With PBEsol (partly with r²SCAN force constants) + T-matrix and Boltzmann transport, we obtain for a vanadium dopant on a gallium site in zinc-blende GaP (F-43m, No. 216) (defect conc. 1E20/cm³, zero charge, 2 unpaired e⁻) (remark: the same calculation in r2SCAN missed its lab check; leaves out scattering by the defect's spin or reorientation; from a small supercell, whose images affect the defect strongly) a LTC at 300 K with the defect modelled solely by its mass difference ΔM of 87.3 W m-1 K-1 and a lattice thermal conductivity κ_L at 300 K including only the force-constant perturbation of the defect of 60.1 W m-1 K-1.

Calculations on an antimony dopant on a zinc site (SbZn) in wurtzite OZn (P63mc, No. 186) (charge +1, atom: Sb with 4 O at 2.04 to 2.13 Å, part of the defect) with HSE06 ΔSCF on r²SCAN geometries (remark: such values missed their lab check, which had only other elements) yield a Sb 3d core-level shift with respect to Sb_Zn in the +3 charge state of -1.97 eV.

With DFT-PBEsol, we obtain for the D023 Al3Zr(114) / 2.6 O atoms per nm² / D023 Al3Zr(114) junction (sequence from the lowest layer up, close-packed rows parallel, top and bottom leads aligned) (remark: the same calculation in r2SCAN missed its lab check; an idealized interface) an interface-stack work of separation, weakest plane of 2.54 J/m^2.

Calculations on the isolated neutral Cr–Mo diatomic system (lowest state identified, spin-unrestricted SCF) with scalar-relativistic r²SCAN yield an expectation value of the total spin-squared operator S² at r = 2 Å of 3.25.

Calculations on an O atom (bonded to 3 In and 1 Zn; 2.89 Å from the defect) at an O vacancy holding one H (charge +1; as H on metal; the missing O was bonded to 2 In and 2 Zn; nearest metals In at 1.9 Å, In at 2.4 Å, Zn at 2.8 Å, Zn at 2.8 Å and Zn at 3.0 Å) in non-crystalline InGaZnO4 formed by cooling at 270 kelvin per picosecond with DFT-r2SCAN (remark: such values missed their lab check; a learned potential made the glass) yield a ¹⁷O QCC (C_Q) of -2.23 MHz and an asymmetry parameter η of the electric field gradient tensor of 0.38.

With ωB97M-V//r²SCAN+rVV10, we obtain for the ligand transfer F* + HCl → Cl* + HF, which hands Cl to a top Al atom (originally bonded to 5 F) on (11-20)-oriented α-AlF3 (surface unit cell of 1.39 nm²) (remark: not checked against measurements) a ΔE_ads before reaction (negative if bound) of -0.73 eV, a reaction energy from the separated reactants to the separated products of 0.24 eV, an energy of the adsorbed products relative to the separated reactants, before desorption of -0.95 eV and a ΔE_des of the gaseous product of 1.19 eV.

With r²SCAN molecular dynamics, we obtain for the recoil ejection of CuF from the surface of initially bare Cu(111), then modified (added F: 9.1 per nm²) (kick along the outward normal to the group CuF as a whole with ligands that it shared with its neighbours, which has 9 Cu-Cu, 1 Cu-F and 2 F-Cu bonds to the surface and whose Cu lies 1.33 Å below the highest atom, 0.66 nm² cell at 0 K) (remark: not checked against measurements) an estimated final outward KE of escaped CuF following a recoil of 7.161 eV of 1.74 eV.

With r²SCAN+rVV10, we obtain for polar o-ZrO2 with 3.12% of the cations replaced by Ca and 1.56% of the O sites left vacant as compensation (σ = 0, single SQS configuration, Zr31CaO63) a volumetric mass density of 5.904 g/cm3 and an effective polar phonon frequency of 302 1/cm.

With r²SCAN+rVV10//rev-vdW-DF2, we obtain for I transfer to the surface, SiI3OC(CH3)(CHC(CH3)(O))* → SiI2OC(CH3)(CHC(CH3)(O))* + I*, on Ni/Si-terminated NiSi(111) (remark: not checked against measurements; a lower, chelated state may have been missed) an energy change of the surface reaction, each species adsorbed on its own of -1.80 eV.

With DLPNO-CCSD(T)/CBS//B3LYP-D4 plus ωB97M-V/SMD solvation, we obtain for the aqueous cleavage of the B-O bond of [BF3-OH]⁻ by HF with H3O⁺ (3 more waters included explicitly, 1 mol dm⁻³ etchant with its components already associated, proceeds directly with no adduct) (remark: this method missed its lab check) a ΔG‡(25 °C, largest rise from reactants or any earlier minimum) of 67.5 kJ mol⁻¹ and a log10 of the pseudo-first-order Eyring rate constant per bond in s⁻¹ at 25 °C and 1 mol/L preassociated etchant of 1.0.

Calculations on an ordered monolayer of the thiol C18H38S (R-SH → RS* + ½ H2, R = octadecyl) on bare Au(111) (3.92 molecules per nm², 2 per cell) with r²SCAN+rVV10 on rev-vdW-DF2 geometries (remark: not checked against measurements; without the metal adatoms that real thiolates bind; without the herringbone reconstruction) yield an average reaction energy per adsorbate (uncoated surface and gas as reference, negative = favourable) of -2.15 eV.

Calculations on a Pca2_1 ZrO2 (111) slab in vacuum (3 cation layers) (polar axis along c, 4 H2O adsorbed on each surface per 46 Å² cell) with r²SCAN+rVV10 (remark: not checked against measurements) yield a mean bond distance of OH with 1 neighboring cation at the surface with negative polarization charge of 2.13 Å, an average net Bader charge of 1-fold cation-coordinated OH at the negative polar surface of -0.68 e, a mean length of the bonds from OH to its 2 coordinating metal ions at the negative polar termination of 2.21 Å, an average Bader charge of OH coordinated to 2 cations on the negatively polarized surface of -0.70 e, a mean Bader charge of H2O bound to no cations (at the polarization's negative face) of -0.01 e and a mean bond distance of H2O with 1 neighboring cation at the surface with negative polarization charge of 2.30 Å.